DFT results

r2SCAN run on amorphous InGaZnO4, O atom (bonded to 2 Ga and 1 Zn; 3.28 Å from the defect) at an O vacancy (charge 0; the missing O was bonded to 1 In and 2 Ga; nearest metals Ga at 1.6 Å, Ga at 1.8 Å, In at 2.3 Å, Zn at 2.9 Å and Zn at 3.0 Å) (remark: not checked against measurements; a learned potential made the glass; with the core hole its sign may differ) finished: initial-state O 1s core-level binding energy shift relative to the O average in the defect-free film = 0.37 eV, ΔE_B(O 1s, initial state) with respect to the same site in the defect-free cell = 0.17 eV
transition-state theory on HSE06-D3(BJ)//r2SCAN+rVV10 run on OH-terminated amorphous SiO₂ (4.1 OH nm⁻²), MoCl5 adsorbed on a full inhibitor layer of pivalic acid (bound by tBuCOOH + OH* → C5H9O2* + H2O; 2.8 per nm²), less one molecule per cell,, 1.45 nm² supercell, gas pressure 10 Pa (remark: not checked against measurements; one patch of a glass that a learned potential made; the slab has a lower form; with estimated vibrations) finished: log10 θ_eq of the intact molecule at 400 °C, neglecting reactions = -5.2
PBEsol run on hydroxylated monoclinic HfO2(-111), with 2.3 terminal OH and 2.3 bridging OH per nm², band of the bend of OH bonded to Hf (mixed with the torsion of OH bonded to Hf; 2 modes per cell) at the reacting site before the step Mo(CO)6 → Mo(CO)5* + CO, 1.3 nm² cell (remark: not checked against measurements; less sure, as it couples to atoms that were held; rough, from few k-points) finished: total in-plane IR intensity per cell (both components added) = 190 km/mol
r2SCAN on HSE06 geometries run on diamond cubic Si in Fd-3m, Pd on Si's site, charge +1, spin 1/2, about C3v symmetry, nucleus: Si with 3 Si at 2.34 to 2.38 Å and 1 Pd at 2.38 Å, 3.99 Å from the atom with the most spin, mean of 3 alike finished: Voronoi atomic spin population ρ = 0.039 electrons
RPBE//rev-vdW-DF2 run on Zn(ads) on Ru(0001) (remark: the same calculation in rev-vdW-DF2 missed its lab check on binding energies) finished: Gibbs free energy change on adsorption (harmonic) at 200 °C and 10 Pa = -0.22 eV, Gibbs free energy change on adsorption (harmonic) at 300 °C and 10 Pa = -0.02 eV, Gibbs free energy change on adsorption (harmonic) at 400 °C and 10 Pa = 0.18 eV